At the r2SCAN+rVV10 level, the reaction Zr-O + NH3 → Zr-NH2 + H-O of one molecule with one Zr-O bond in amorphous Zr2Al2O7 (at one 2.17 Å bond picked for a low transition state, with the attacked Zr bonded to 7 O, and the leaving O to 1 Al and 2 Zr at angles of 99° and 138° to the bond) (remark: this method missed its lab check on reaction energies; a learned potential made the glass; other bonds change too; the search is unsure in glasses with a metal; the attacked bond doesn't fully break) shows a reaction free energy ΔG (T = 25 °C, p = 1 bar for each gas) of 1.25 eV, a reaction free energy ΔG (T = 400 °C, p = 1 bar for each gas) of 1.90 eV and a reaction free energy ΔG (T = 900 °C, p = 1 bar for each gas) of 2.71 eV.
According to transition-state theory on r2SCAN+rVV10, the reaction Ge2H6(g) + Cl* → GeH3* + GeH3Cl(g) (exchange with a surface group; the two bonds swap partners) at a surface Sn atom next to Ge on Cl-covered Ge(001)-2×1 (2.56 nm² cell) (remark: not checked against measurements; other bonds change too) has a log10 of the gas-surface reaction rate in s⁻¹ per free site at a reactant gas pressure of 1 Torr and 300 °C of -9.3, a log10 of the gas-surface reaction rate in s⁻¹ per free site at a reactant gas pressure of 1 Torr and 400 °C of -7.5, a log10 of the gas-surface reaction rate in s⁻¹ per free site at a reactant gas pressure of 1 Torr and 500 °C of -6.1, a log10 k_ads→TS (k in s⁻¹) at 300 °C of -0.1, a log10 k_ads→TS (k in s⁻¹) at 400 °C of 2.0 and a log10 k_ads→TS (k in s⁻¹) at 500 °C of 3.6.
At the LAK on r2SCAN geometries level, a Ga atom (bonded to 4 O; 3.63 Å from the defect) at an O vacancy with one H 3.4 Å away (charge +1; as H on metal; the missing O was bonded to 1 In and 3 Ga; the metals nearest to the vacant site are Ga at 1.8 Å, Ga at 2.0 Å, Ga at 2.2 Å, In at 2.7 Å and Ga at 3.3 Å) in a-InGaO (In:Ga = 1:2) (remark: such values missed their lab check; a learned potential made the glass) shows a ⁷¹Ga QCC (C_Q) of -20.6 MHz.
According to r2SCAN+rVV10, the band of the C-C stretch of CH3 bonded to C (mixed with the N-C stretch of CH2 bonded to C and N; Si-N stretch of NH bonded to Hf and Si; the lower in wavenumber of 2 such; 2 modes per cell) at the reacting site after the step N-H* + Hf(NEtMe)4 → N-Hf(NEtMe)3* + HNEtMe on (0001) surface of β-Si3N4 bearing 6.0 NH2 and 6.0 NH per square nanometer (cell area 1.5 nm²) (remark: such values missed their lab check in r2SCAN+rVV10; the product may have lower forms) has an intensity-weighted ⟨ν̃_harm⟩ of 882 cm^-1 and an ω_harm (D in place of H) of 729 cm^-1.
At the harmonic transition-state theory on optB88-vdW//rev-vdW-DF2 level, CpRh(COD)* -> CpRh(cyclo[CH2CH2CHCHCH2CHCHCH])* + H* on rhodium(211) (cod: 1,5-cyclooctadiene) (remark: the same calculation in rev-vdW-DF2 missed its lab check on barriers; an adsorbate's ring lies on the surface, and has nearly left its metal) shows a log10 kf(200 °C) in s⁻¹ of 8.8, a log10 kf(300 °C) in s⁻¹ of 9.5, a log10 kf(400 °C) in s⁻¹ of 10.1 and a log10 of the site-normalized backward rate constant in s⁻¹ at unit coverages, 300 °C of -1.9.
At the PBE0-D3(BJ)/SMD//B3LYP-D4 level, hydrolysis of the silicon-oxygen (Si-O) bond of the SiO2 model cluster SiF3-OSi(OH)3 in water, promoted by ethanoic acid (associative pathway, 3 additional explicit waters, etchant concentration 1 mol/L) (remark: this method missed its lab check; a lower path may exist) shows a ΔG‡ at 25 °C (maximum rise in G from the reactants or any prior minimum) of 37.3 kJ mol⁻¹ and a log10(k_Eyring/s⁻¹) per bond at 25 °C with 1 mol/L etchant of 6.3.
At the HSE06 on r2SCAN geometries level, a Ga atom (with a share of the trapped electrons; neighbours O at 1.86, 1.90, 2.04 and 2.17 Å; nearest metal In at 2.71 Å; 1.86 Å from the defect) at an O vacancy with one H 2.8 Å away (charge -1; as H on metal; the missing O was bonded to 2 In and 2 Ga; the metals nearest to the vacant site are In at 1.8 Å, Ga at 1.9 Å, In at 2.2 Å, Ga at 2.5 Å and Ga at 3.6 Å) in a-InGaO (In:Ga = 2:1) (remark: such values missed their lab check; a learned potential made the glass; metals trap two of the electrons, and in HSE06 such forms are almost never as stable as charge +1; includes a lasting rearrangement of the glass) shows a ⁷¹Ga QCC (C_Q) of -18.7 MHz and a quadrupolar asymmetry parameter ηQ of 0.79.
According to r2SCAN + T-matrix and Boltzmann transport, Fe on Ga's site in beta-Ga2O3 in C2/m (octahedral Ga site, charge +1, 2 unpaired electrons, no free-carrier scattering, 1e20 defects/cm³, averaged over directions) (remark: this method missed its lab check on dopants that give free carriers; leaves out scattering by the defect's spin or reorientation; the change in the bonds probably reaches beyond the atoms calculated) has a κ_lat at room temperature with the defects modeled as pure mass disorder of 18.7 W/m-K.
According to PBEsol on HSE06 geometries, the Ca-F pair (CaHf–FO) in baddeleyite-type HfO2 (charge 0, spin 1/2, on the O site with 3 Hf at a mean 2.08 Å, about C1 symmetry, nucleus: Hf with 7 O at 2.04 to 2.24 Å, 3.19 Å from the atom with the most spin) (remark: this charge is never the stable one) has a spin density integrated over the atom's Voronoi cell of -0.003 electrons.
At the RPBE ΔSCF on r2SCAN+rVV10 geometries level, a C atom (in a molecule with no bond to the surface; bonded to N and 2 C) of intact adsorbed aniline on H/Ru(0001) (1 ML, fcc hollow) (θ = 0.99 nm⁻²) (remark: its lab check passed, but had no case like this; a charge-transfer final state, so the main line may lie higher) shows a C 1s core-level binding energy (CLBE, Fermi-level reference, aligned to one measured peak) of 285.21 eV.
According to DD-PBE0 on HSE06 geometries, the Sc-Ti pair (ScAl–TiAl) in w-AlN (q = 0, S = 1/2, approximate Cs symmetry) has a total net spin on aluminum atoms of 0.04 electrons, a total net spin on nitrogen atoms of 0.09 electrons, a total net spin on scandium atoms of 0.03 electrons and a total net spin on titanium atoms of 0.83 electrons.
At the transition-state theory with Eckart tunneling on ωB97M-V//ωB97X-D3(BJ) level, the vapor-phase ligand metathesis of HfCl4 with In(CH3)3 giving Hf(CH3)Cl3 and In(CH3)2Cl (remark: not checked against measurements; overstated, as the saddle lies below the reactants) shows a log10 of the reaction efficiency k/k_coll at 100 °C in the high-pressure limit of -3.0, a log10 of the reaction efficiency k/k_coll at 200 °C in the high-pressure limit of -3.4, a log10 of the reaction efficiency k/k_coll at 300 °C in the high-pressure limit of -3.7 and a log10 of the reaction efficiency k/k_coll at 400 °C in the high-pressure limit of -4.0.
At the RPBE level, a cluster of 3 In atoms on Mo(110) precovered with 0.5 ML of O at threefold sites in a (2×1) pattern (most favorable adsorption geometry found, cluster unreacted with the surface) (remark: the same calculation in r2SCAN+rVV10 missed its lab check) shows a cluster binding energy per atom vs. separated adatoms on the surface (positive = bound) of 0.01 eV, a single-atom removal energy, referenced to an isolated adatom on the surface of -0.01 eV and a mean adsorption energy per atom relative to free atoms (positive = exothermic) of 2.05 eV.
According to DD-PBE0 on HSE06 geometries, the S-Ti pair (SC–TiSi) in 4H-SiC (4H polytype, charge +1, spin 1/2, on the quasi-cubic site of C and the quasi-cubic site of Si, about Cs symmetry, nucleus: Ti with 4 C at 1.97 to 2.40 Å, 1 S at 2.39 Å and 1 Si at 2.64 Å, part of the defect and with the most spin) (remark: transition-metal guests' couplings missed their lab check; not fully relaxed; much of the isotropic part may be the PAW potential's error; the orbital term is left out, and may be large) has a ⁴⁷Ti isotropic hyperfine coupling constant of 29.6 MHz.
At the DD-r2SCAN level, Ag on Si's site in zinc-blende SiGe in F-43m (an ordered alloy, net spin 1 μB at charge 0 and 2 μB at charge -1) (remark: the spin is unsure; other motions may carry the capture; such barriers missed their lab check, and real ones can be far lower) shows an activation barrier for capture of a hole at charge -1, Marcus model of 0.55 eV.
According to r2SCAN+rVV10, the etch step *In + *OH + HCl(g) → *In-Cl + H2O(g) (HCl turning OH into H2O; once the site has reacted with 1 HCl) on clean bixbyite In2O3(111) surface (1.78 nm² surface cell) has a length of the newly formed In–Cl bond in the product of 2.73 angstrom.